| compound | space group | system | method | remark | result |
|---|---|---|---|---|---|
| Pb6SnSSe6 | #160 | - | r2SCAN | - | theoretical smallest direct gap 0.474 eV |
| cobalt nickel zinc oxide (CoNiZnO4) | #74 | at 10 GPa | r2SCAN | - | density of states within about 0.4 eV of the Fermi level 0.259 states/eV per atom; spin polarisation near the Fermi level 87.26 %; largest spin moment on one atom 0.969 μB |
| BaSiO3 | #166 | - | BLYP | - | volume 13 Å³/atom |
| BaLuCuFeO5 | P4mm | +1.5% uniaxial strain along [110] | r2SCAN+rVV10 | not the ground state | net moment 0.5 μB/atom |
| aluminum lead niobium oxide (AlPb2NbO6) | #38 | at the lattice parameters of ScPb2NbO6 | HSE06 | - | theoretical band gap 3.5 eV |
| C2H8N2 | P21/c | at 1 GPa | r2SCAN+D4 | doubtful | hole mass (harmonic mean over directions) 1.158 m_e |
| zirconium titanium oxide (ZrTi3O8) | #6 | - | r2SCAN | - | theoretical band gap 3.0 eV |
| CrAu3 intermetallic | #221 | -2% biaxial strain parallel to (001) | PBEsol | - | volume 16 Å³/atom |
| ZrTlAl2 intermetallic | #123 | - | HSEsol+SOC | - | bulk modulus 100 GPa |
| indium tin sulfide (InSnS3) | #12 | at the lattice parameters of InGeS3 | r2SCAN+D3(BJ) | - | mean distance to the nearest neighbour 2.433 Å; mean distance from the Sn site to its 4 nearest neighbours 2.386 Å |
| TaAg8 intermetallic | #139 | at 2 GPa | r2SCAN | - | change in volume -1.696 % |
| copper silver titanium telluride (Cu3AgTiTe4) | #23 | under biaxial strain of -2.4% in the (001) plane, other dimensions fixed | r2SCAN | - | mean distance to the nearest neighbour 2.559 Å; shortest distance from Ti to its first shell of neighbours 2.661 Å; longest distance from Ti to its first shell of neighbours 3.043 Å |
| CaTiIrGa intermetallic | #216 | - | HLE16 | doubtful | mean electronic relative permittivity 34.80; long-wavelength refractive index (mean over directions) 5.899 |
| rhombohedral BN | - | +4.5% shear deformation between [1-100] and [11-20] | SCAN | doubtful | hole mass (harmonic mean over directions) 0.924 m_e |
| TaTiCo2 intermetallic | #47 | Pmmm ordering | SOGGA | doubtful | energy of formation -0.2 eV/atom |
| LiCu2TaSeS3 | #8 | - | HSE06 | - | volume 24 Å³/atom |